Computed values

BeZn3TeS3 in Amm2 was studied in PBEsol0, where its computed direct gap E_g,dir equals 3.011 eV and its median ħω of optical transitions equals 7.497 eV.
Within r2SCAN+D3(BJ), P₂S₂Se in R3̄m is found to have an elastic tensor component C13 of 15.52 GPa, an elastic tensor component C33 of 46.41 GPa, an elastic tensor component C44 of 16.82 GPa and a polycrystalline Poisson's ratio ν (Hill average) of 0.270.
rhombohedral UCaO₄ was studied in optB88-vdW (remark: doubtful), where its electron effective mass m* equals 3.79 m₀.
NiPd₂ in C2/m (at a pressure of 16 GPa) was studied in WC, where its density of states within about 0.2 eV of the Fermi energy equals 1.503 states/eV per atom, its spin polarization ratio near the Fermi energy equals -61.93 % and its highest spin magnetic moment among all atomic sites equals 0.822 μ_B.
Within r²SCAN, Bi₂SbS₂ in C2/m (keeping the Bi₂AsS₂ lattice) is found to have a computed direct gap E_g,dir of 0.223 eV.
When CaSe (NaCl type, Fm-3m) is measured, the band gap is 3.85 eV (single crystal, 2 K, indirect, X conduction band to Gamma valence band). Within HSE12s, CaSe in P6₃/mmc is found to have a computed energy band gap of 2.53 eV.
Within GGA-PBEsol, Sc₂Ni₄AlSi₃ in P4̄m2 (keeping the Y₂Ni₄AlSi₃ lattice) is found to have an average nearest-neighbor distance ⟨d_NN⟩ of 2.427 Å and a mean Sc-site bond distance (CN = 16) of 3.044 Å.
Zr₃VO in Cmcm (ferromagnetic configuration) was studied in N12, where its net spin moment equals 0.33 μB/atom.